compound  system  functional  remark  E$_{form}$(q = +1) with respect to the H-passivated site [eV]  E$_{form}$(q = 0) with respect to the H-passivated site [eV]  E$_{form}$(q = -1) with respect to the H-passivated site [eV]
O₂Si≡Si• centre near the SiO$_{2}$/Si(110) interface  1.4 Å from interface 1 on the amorphous SiO$_{2}$ side, E$_{F}$ at the valence-band top of Si, relative to molecular H$_{2}$  HSE06  one site in one model; not checked against measurements  0.93  1.54  3.08